DFT results

GGA-PBEsol predicts that GaCaLiN2(0 1 0) surface in #14 (13.8 Å film) has an electron affinity (EA) of 2.1 eV.